First-principles data

r2SCAN shifted to the HSE06 gap run on ZnIrKH6 [P312] finished: n(0) = 1.92, high-frequency dielectric constant ε_∞ = 3.69, 589 nm refractive index = 1.97, optical anisotropy Δn in the long-wavelength limit = 0.166, double refraction for 589 nm light = 0.190, reciprocal dispersive power = 28
r2SCAN shifted to the HSE06 gap run on ordered Rb0.5Li0.5DyO2 [Cmcm] finished: n(0) = 1.85, high-frequency dielectric constant ε_∞ = 3.41, 589 nm refractive index = 1.87, optical anisotropy Δn in the long-wavelength limit = 0.032, double refraction for 589 nm light = 0.036, reciprocal dispersive power = 43
r2SCAN+U shifted to the HSE06 gap run on CoSnS2O8 [P-1] finished: n(0) = 1.78, high-frequency dielectric constant ε_∞ = 3.19, 589 nm refractive index = 1.81, optical anisotropy Δn in the long-wavelength limit = 0.033, double refraction for 589 nm light = 0.032, reciprocal dispersive power = 40
r2SCAN+rVV10 shifted to the HSE06 gap run on C11H10AuCl4N [P-1] finished: n(0) = 1.97, high-frequency dielectric constant ε_∞ = 3.87, 589 nm refractive index = 2.08, optical anisotropy Δn in the long-wavelength limit = 0.566, double refraction for 589 nm light = 0.701, optical absorption edge at 1 μm⁻¹ (direct transitions only) = 2.62 eV
r2SCAN shifted to the HSE06 gap run on Ag5BiS4 [Immm] finished: n(0) = 3.19, high-frequency dielectric constant ε_∞ = 10.2, 589 nm refractive index = 3.75, optical anisotropy Δn in the long-wavelength limit = 0.229, double refraction for 589 nm light = 0.222, optical absorption edge at 1 μm⁻¹ (direct transitions only) = 1.43 eV
r2SCAN+rVV10 shifted to the HSE06 gap run on C12H22CoO6 [P-1] finished: n(0) = 1.62, high-frequency dielectric constant ε_∞ = 2.61, 589 nm refractive index = 1.64, optical anisotropy Δn in the long-wavelength limit = 0.206, double refraction for 589 nm light = 0.231, reciprocal dispersive power = 34
r2SCAN shifted to the HSE06 gap run on K3Zr(SO4)F5·H2O [P2_1/c] finished: n(0) = 1.49, high-frequency dielectric constant ε_∞ = 2.23, 589 nm refractive index = 1.50, optical anisotropy Δn in the long-wavelength limit = 0.026, double refraction for 589 nm light = 0.028, reciprocal dispersive power = 81
r2SCAN+rVV10 shifted to the HSE06 gap run on InNpCl5 [C2/c] finished: n(0) = 1.96, high-frequency dielectric constant ε_∞ = 3.85, 589 nm refractive index = 2.05, optical anisotropy Δn in the long-wavelength limit = 0.116, double refraction for 589 nm light = 0.154, optical absorption edge at 1 μm⁻¹ (direct transitions only) = 2.60 eV
r2SCAN+rVV10 shifted to the HSE06 gap run on ordered K0.5Na0.5MgCl3 [C2/c] finished: n(0) = 1.56, high-frequency dielectric constant ε_∞ = 2.43, 589 nm refractive index = 1.58, optical anisotropy Δn in the long-wavelength limit = 0.007, double refraction for 589 nm light = 0.008, reciprocal dispersive power = 50
r2SCAN+rVV10 shifted to the HSE06 gap run on CH6MnN10 [P21/c] finished: n(0) = 1.86, high-frequency dielectric constant ε_∞ = 3.46, 589 nm refractive index = 1.92, optical anisotropy Δn in the long-wavelength limit = 0.493, double refraction for 589 nm light = 0.539, reciprocal dispersive power = 19
r2SCAN shifted to the HSE06 gap run on CaCuO2 [P21/m] finished: n(0) = 2.26, high-frequency dielectric constant ε_∞ = 5.09, 589 nm refractive index = 2.48, optical anisotropy Δn in the long-wavelength limit = 0.949, double refraction for 589 nm light = 1.356, optical absorption edge at 1 μm⁻¹ (direct transitions only) = 3.19 eV
r2SCAN shifted to the HSE06 gap run on AlSbO4 [Cmmm] finished: n(0) = 1.86, high-frequency dielectric constant ε_∞ = 3.48, 589 nm refractive index = 1.89, optical anisotropy Δn in the long-wavelength limit = 0.075, double refraction for 589 nm light = 0.075, reciprocal dispersive power = 48
r2SCAN shifted to the HSE06 gap run on LaTiNbO6 [Pna21] finished: n(0) = 2.23, high-frequency dielectric constant ε_∞ = 4.97, 589 nm refractive index = 2.30, optical anisotropy Δn in the long-wavelength limit = 0.093, double refraction for 589 nm light = 0.116, reciprocal dispersive power = 24
r2SCAN shifted to the HSE06 gap run on KAg2F3 [Cmc21] finished: n(0) = 1.72, high-frequency dielectric constant ε_∞ = 2.96, 589 nm refractive index = 1.76, optical anisotropy Δn in the long-wavelength limit = 0.025, double refraction for 589 nm light = 0.028, optical absorption edge at 1 μm⁻¹ (direct transitions only) = 3.52 eV
r2SCAN shifted to the HSE06 gap run on spinel Co3S4 finished: n(0) = 3.77, high-frequency dielectric constant ε_∞ = 14.2, 589 nm refractive index = 5.98, optical absorption edge at 1 μm⁻¹ (direct transitions only) = 2.10 eV, calculated absorption edge offset above E_g = 0.52 eV, optical absorption edge at 10 μm⁻¹ (direct transitions only) = 2.18 eV
r2SCAN+rVV10 shifted to the HSE06 gap run on C12H20Cl2PdS2 [P-1] finished: n(0) = 1.81, high-frequency dielectric constant ε_∞ = 3.28, 589 nm refractive index = 1.85, optical anisotropy Δn in the long-wavelength limit = 0.138, double refraction for 589 nm light = 0.162, reciprocal dispersive power = 28